{"formula": "pristine β-Si₃N₄(0001)", "case": "Si atom (in C2H8NSi; bonded to 2 H and N, and to N of the surface) of reacted SiH3(NMe2) (split into C2H8NSi (on N and Si) and H (on Si)), adsorption density 0.67 nm⁻²", "xc": "PBEsol ΔSCF on r²SCAN+rVV10 geometries", "remark": "not checked against measurements; the surface is metastable, as it has a lower form; other products may be lower", "core-level Si 2p3/2 binding-energy shift (relative to Si bonded to 3 H and N in gaseous SiH3(NMe2)) [eV]": 0.67}
{"formula": "pristine Mo(110)", "case": "Si atom (bonded to 3 H and N, and to 2 Mo of the surface) of intact adsorbed SiH3(NMe2), adsorption density 0.89 nm⁻²", "xc": "r²SCAN ΔSCF on r²SCAN+rVV10 geometries", "remark": "not checked against measurements; at best metastable, as a reacted form is lower", "core-level Si 2p3/2 binding-energy shift (relative to Si bonded to 3 H and N in gaseous SiH3(NMe2), after adding the adsorbate-free surface's work function) [eV]": -1.75, "initial-state part of the Si 2p3/2 shift (relative to Si bonded to 3 H and N in gaseous SiH3(NMe2), after adding the adsorbate-free surface's work function) [eV]": 1.42, "final-state (screening) part of the Si 2p3/2 shift (relative to Si bonded to 3 H and N in gaseous SiH3(NMe2), after adding the adsorbate-free surface's work function) [eV]": -3.17}
{"formula": "bare diamond(100), with symmetric dimers (2×1)", "case": "Si atom (in SiH3; bonded to 3 H, and to C of the surface) of reacted SiH4 (split into SiH3 (on C) and H (on C)), coverage 0.99 per nm²", "xc": "HSE06 ΔSCF on r²SCAN+rVV10 geometries", "remark": "not checked against measurements; other products may be lower", "Si 2p3/2 binding energy shift relative to Si bonded to 4 H in gas-phase SiH₄ [eV]": -1.15}
{"formula": "1 ML H(fcc)/Ru(0001)", "case": "Si atom (bonded to H and N, and to 3 Ru of the surface) of intact adsorbed SiH3(NEt2), adsorption density 0.99 nm⁻²", "xc": "RPBE ΔSCF on r²SCAN+rVV10 geometries", "remark": "not checked against measurements", "core-level Si 2p3/2 binding-energy shift (relative to Si bonded to 3 H and N in gaseous SiH3(NEt2), after adding the adsorbate-free surface's work function) [eV]": -1.26}
{"formula": "monoclinic HfO₂ with a fluorinated (001) face carrying bridging fluorine at an areal density of 7.6 nm⁻²", "case": "Si atom (in F3Si; bonded to 3 F, and to O of the surface) of reacted SiF4 (split into F3Si (on Hf and O) and F (on Hf)), adsorption density 0.95 nm⁻²", "xc": "r²SCAN ΔSCF on r²SCAN+rVV10 geometries", "remark": "not checked against measurements; one of several forms of this termination; the surface is metastable, as it has a lower form; other products may be lower", "Si 2p3/2 binding energy shift relative to Si bonded to 4 F in gas-phase SiF₄ [eV]": -1.54, "initial-state Si 2p3/2 chemical shift referenced to Si bonded to 4 F atoms in the free SiF₄ molecule [eV]": 0.20, "screening contribution to the Si 2p3/2 binding energy shift with respect to Si bound to 4 F atoms in gaseous SiF₄ [eV]": -1.74}
{"formula": "pristine Co(0001)", "case": "Si atom (bonded to 3 H and N, and to 3 Co of the surface; one of 2 alike) of intact adsorbed trisilylamine, adsorption density 1.19 nm⁻²", "xc": "r²SCAN ΔSCF on r²SCAN+rVV10 geometries", "remark": "not checked against measurements; at best metastable, as a reacted form is lower", "vacuum-referenced Si 2p3/2 BE shift (adsorbate-free substrate's work function added) from the gas-phase SiH₃(NSi₂H₆) value for Si with bonds to 3 H and N [eV]": -1.68, "initial-state part of the Si 2p3/2 shift (relative to Si bonded to 3 H and N in gaseous SiH3(NSi2H6), after adding the adsorbate-free surface's work function) [eV]": 1.35, "final-state (screening) part of the Si 2p3/2 shift (relative to Si bonded to 3 H and N in gaseous SiH3(NSi2H6), after adding the adsorbate-free surface's work function) [eV]": -3.03}
{"formula": "chlorine-passivated Si(100)-2×1 surface with a single Cl on every dimer atom", "case": "Si atom (in Cl2Si; bonded to 2 Cl, and to Cl and Si of the surface) of reacted SiCl2 (turned into Cl3Si (with Cl from the slab, on Si)), adsorption density 0.85 nm⁻²", "xc": "PBEsol ΔSCF on r²SCAN+rVV10 geometries", "remark": "not checked against measurements; other products may be lower", "Si 2p3/2 binding energy shift relative to Si bonded to 2 Cl in gas-phase SiCl₂ [eV]": -1.72}
{"formula": "bare Cu(100)", "case": "Si atom (bonded to 2 N and 2 C) of intact adsorbed SiMe2(NMe2)2, coverage 0.99 per nm²", "xc": "PBEsol ΔSCF on r²SCAN+rVV10 geometries", "remark": "not checked against measurements; the hole is probably overscreened in this small cell", "core-level Si 2p3/2 binding-energy shift (relative to Si bonded to 2 N and 2 C in gaseous SiMe2(NMe2)2, after adding the adsorbate-free surface's work function) [eV]": 0.60}
{"formula": "hydroxylated (0001) surface of hexagonal La₂O₃ with 10.0 OH groups per nm²", "case": "Si atom (in Cl5Si2; bonded to 2 Cl and Si, and to O of the surface) of the adsorbed product of the step O-H* + Si2Cl6 → O-Si(SiCl3)Cl2* + HCl (SiCl3 = trichlorosilyl), adsorption density 0.83 nm⁻²", "xc": "r²SCAN ΔSCF on r²SCAN+rVV10 geometries", "remark": "not checked against measurements; one of several forms of this termination; the surface is metastable, as it has a lower form; the product may have lower forms; a little less sure, as it converged slowly", "chemical shift ΔE_b of the silicon 2p3/2 binding energy relative to silicon bonded to 3 chlorine atoms and to silicon in Si₂Cl₆ vapour [eV]": -3.74, "final-state contribution to the Si 2p3/2 core-level shift relative to Si bonded to 3 Cl and Si in gas-phase Si₂Cl₆ [eV]": -0.95}
{"formula": "distorted form of the adsorbate-free c-TaN(100) surface", "case": "Si atom (bonded to 4 Cl, and to Ta of the surface) of intact adsorbed SiCl4, adsorption density 0.65 nm⁻²", "xc": "RPBE ΔSCF on r²SCAN+rVV10 geometries", "remark": "not checked against measurements; the thin slab distorts; the surface is metastable, as it has a lower form; partly dissociated, with a bond stretched by over 18%; the slab is probably too thin, so it may be 0.4 eV off; at best metastable, as a reacted form is lower", "shift in Si 2p3/2 core ionisation energy (binding energy plus adsorbate-free surface work function) relative to silicon attached to 4 Cl in SiCl₄ gas [eV]": -4.97}
{"formula": "pristine Ir(111)", "case": "Si atom (in C4H12N2Si; bonded to 2 N, and to 2 Ir of the surface) of reacted SiH2(NMe2)2 (split into C4H12N2Si (on Ir) and 2 × H (on Ir)), adsorption density 0.98 nm⁻²", "xc": "RPBE ΔSCF on r²SCAN+rVV10 geometries", "remark": "not checked against measurements; other products may be lower", "core-level Si 2p3/2 binding-energy shift (relative to Si bonded to 2 H and 2 N in gaseous SiH2(NMe2)2, after adding the adsorbate-free surface's work function) [eV]": -0.93}
{"formula": "α-cristobalite SiO2(101) with 4.9 single silanols per nm²", "case": "Si atom (in C2H6ClO3Si; bonded to O, C and Cl, and to O of the surface) of the adsorbed product of the step O-SiMe2Cl* + O3 → O-SiMeCl(OOOMe)* (earlier: SiMe2Cl2 binds at O-H and loses Cl as HCl), coverage 0.61 per nm²", "xc": "HSE06 ΔSCF on r²SCAN+rVV10 geometries", "remark": "not checked against measurements; the product may have lower forms", "core-level Si 2p3/2 binding-energy shift (relative to Si bonded to 2 C and 2 Cl in gaseous SiMe2Cl2) [eV]": 0.17}
{"formula": "amorphous Ta₂O₅ with 4.7 OH groups/nm²", "case": "Si atom (in C5H16NSi, which has no bond to the surface; bonded to 3 C and N) of reacted SiMe3(NMe2) (turned into C5H16NSi (with H from the slab, with no bond to the surface)), adsorption density 0.79 nm⁻²", "xc": "HSE06 ΔSCF on r²SCAN+rVV10 geometries", "remark": "not checked against measurements; one small patch, and a learned potential made the glass; the surface is metastable, as it has a lower form; other products may be lower", "binding-energy shift ΔE_B of the Si 2p3/2 level from that of Si bound to N and 3 C in gaseous (CH3)3SiN(CH3)2 [eV]": 0.66}
{"formula": "amorphous InGaZnO₄ with 6.9 OH groups/nm²", "case": "Si atom (in Cl2HOSi; bonded to O and 2 Cl, and to O of the surface) of the adsorbed product of the step O-SiCl3* + H2O → O-SiCl2(OH)* + HCl (earlier: SiCl4 binds at O-H and loses Cl as HCl), adsorption density 0.86 nm⁻²", "xc": "HSE06 ΔSCF on r²SCAN+rVV10 geometries", "remark": "not checked against measurements; one small patch, and a learned potential made the glass; the surface is metastable, as it has a lower form; the product may have lower forms", "Si 2p3/2 binding energy shift relative to Si bonded to 4 Cl in gas-phase SiCl₄ [eV]": -2.59}
{"formula": "AlN(10-10), with one F on each top Al and one H on each top N", "case": "Si atom (in ClH2Si; bonded to 2 H and Cl, and to F of the surface) of reacted SiH2Cl2 (split into ClFH2Si (with F from the slab, with no bond to the surface) and Cl (on Al)), adsorption density 1.08 nm⁻²", "xc": "r²SCAN ΔSCF on r²SCAN+rVV10 geometries", "remark": "not checked against measurements; other products may be lower", "ΔBE(Si 2p3/2) vs. Si bonded to 2 H and 2 Cl in SiH₂Cl₂(g) [eV]": 0.18, "ΔE_B(Si 2p3/2), initial-state part (vs. Si bound to 2 H and 2 Cl in gas-phase SiH₂Cl₂) [eV]": 0.73, "final-state component of the Si 2p3/2 CLS vs Si bonded to 2 H and 2 Cl in SiH₂Cl₂(g) [eV]": -0.55}
{"formula": "adsorbate-free In₂O₃(111) in the bixbyite structure", "case": "Si atom (in ClH2Si; bonded to 2 H and Cl, and to O of the surface) of reacted SiH2Cl2 (split into ClH2Si (on O) and Cl (on In)), adsorption density 0.56 nm⁻²", "xc": "HSE06 ΔSCF on r²SCAN+rVV10 geometries", "remark": "not checked against measurements; other products may be lower", "ΔBE(Si 2p3/2) vs. Si bonded to 2 H and 2 Cl in SiH₂Cl₂(g) [eV]": -1.12}
{"formula": "bare, unpassivated (110) In₀.₅Ga₀.₅As", "case": "Si atom (bonded to N and 3 C) of intact adsorbed SiMe3(NMe2), adsorption density 0.69 nm⁻²", "xc": "PBEsol ΔSCF on r²SCAN+rVV10 geometries", "remark": "not checked against measurements; the alloy is an ordered stand-in", "binding-energy shift ΔE_B of the Si 2p3/2 level from that of Si bound to N and 3 C in gaseous (CH3)3SiN(CH3)2 [eV]": 0.15}
{"formula": "pristine Au(111)", "case": "Si atom (in C3H9Si; bonded to 3 C, and to Au of the surface) of the adsorbed product of the step SiMe3(NMe2) → SiMe3* + NMe2*, adsorption density 0.86 nm⁻²", "xc": "r²SCAN ΔSCF on r²SCAN+rVV10 geometries", "remark": "not checked against measurements; the real surface's full reconstruction is left out; the product may have lower forms", "core-level Si 2p3/2 binding-energy shift (relative to Si bonded to N and 3 C in gaseous SiMe3(NMe2), after adding the adsorbate-free surface's work function) [eV]": -1.26, "initial-state part of the Si 2p3/2 shift (relative to Si bonded to N and 3 C in gaseous SiMe3(NMe2), after adding the adsorbate-free surface's work function) [eV]": 1.50, "final-state (screening) part of the Si 2p3/2 shift (relative to Si bonded to N and 3 C in gaseous SiMe3(NMe2), after adding the adsorbate-free surface's work function) [eV]": -2.76}
{"formula": "clean monoclinic ZrO₂(1̄11) surface", "case": "Si atom (bonded to 2 H and 2 N, and to O of the surface) of intact adsorbed SiH2(NEt2)2, adsorption density 0.75 nm⁻²", "xc": "HSE06 ΔSCF on r²SCAN+rVV10 geometries", "remark": "not checked against measurements", "shift in Si 2p3/2 binding energy from Si bonded to 2 H and 2 N in gas-phase SiH2(NEt2)2 [eV]": -0.01}
{"formula": "pristine Pd(111)", "case": "Si atom (in Cl2Si; bonded to 2 Cl, and to 3 Pd of the surface) of reacted SiH2Cl2 (split into Cl2Si (on Pd) and 2 × H (on Pd)), adsorption density 0.95 nm⁻²", "xc": "r²SCAN ΔSCF on r²SCAN+rVV10 geometries", "remark": "not checked against measurements; other products may be lower", "vacuum-referenced Si 2p3/2 binding-energy shift (work function of the adsorbate-free surface added) vs. gas-phase SiH₂Cl₂ (Si bonded to 2 H and 2 Cl) [eV]": -2.97, "initial-state ΔBE of Si 2p3/2 (reference: Si bonded to 2 H and 2 Cl in SiH₂Cl₂ vapor, work function of the adsorbate-free surface added) [eV]": 0.51, "final-state (screening) part of the Si 2p3/2 shift (relative to Si bonded to 2 H and 2 Cl in gaseous SiH2Cl2, after adding the adsorbate-free surface's work function) [eV]": -3.48}
{"formula": "Si₀.₅Ge₀.₅(100)-(2×1):H with one H per dimer atom", "case": "Si atom (in Cl5Si2; bonded to 3 Cl and Si) of the adsorbed product of the step Si-H* + Si2Cl6 → Si-Si(SiCl3)Cl2* + HCl (SiCl3 = trichlorosilyl), adsorption density 0.82 nm⁻²", "xc": "PBEsol ΔSCF on r²SCAN+rVV10 geometries", "remark": "not checked against measurements; one random arrangement of the alloy; the product may have lower forms", "chemical shift ΔE_b of the silicon 2p3/2 binding energy relative to silicon bonded to 3 chlorine atoms and to silicon in Si₂Cl₆ vapour [eV]": -1.81}
{"formula": "bare Rh(111)", "case": "Si atom (in C4H10NSi; bonded to N, and to 3 Rh of the surface) of reacted SiH3(NEt2) (split into C4H10NSi (on Rh) and 3 × H (on Rh)), coverage 1.01 per nm²", "xc": "r²SCAN ΔSCF on r²SCAN+rVV10 geometries", "remark": "not checked against measurements; other products may be lower", "core-level Si 2p3/2 binding-energy shift (relative to Si bonded to 3 H and N in gaseous SiH3(NEt2), after adding the adsorbate-free surface's work function) [eV]": -2.07, "initial-state part of the Si 2p3/2 shift (relative to Si bonded to 3 H and N in gaseous SiH3(NEt2), after adding the adsorbate-free surface's work function) [eV]": 1.40, "final-state (screening) part of the Si 2p3/2 shift (relative to Si bonded to 3 H and N in gaseous SiH3(NEt2), after adding the adsorbate-free surface's work function) [eV]": -3.47}
{"formula": "hydroxylated (0001) surface of wurtzite ZnO with 5.6 bridging OH groups per nm²", "case": "Si atom (in ClH2Si; bonded to 2 H and Cl, and to O of the surface) of reacted SiH2Cl2 (split into ClH2Si (on O) and Cl (on Zn)), adsorption density 0.92 nm⁻²", "xc": "HSE06 ΔSCF on r²SCAN+rVV10 geometries", "remark": "not checked against measurements; the slab has an unscreened polarization field; other products may be lower", "ΔBE(Si 2p3/2) vs. Si bonded to 2 H and 2 Cl in SiH₂Cl₂(g) [eV]": -3.84}
{"formula": "bare, unpassivated (110) InP", "case": "Si atom (bonded to 3 C and Cl) of intact adsorbed SiMe3Cl, adsorption density 0.68 nm⁻²", "xc": "PBEsol ΔSCF on r²SCAN+rVV10 geometries", "remark": "not checked against measurements", "Si 2p3/2 core-level shift with respect to Si bound to 3 C and Cl in gaseous trimethylchlorosilane [eV]": -0.36}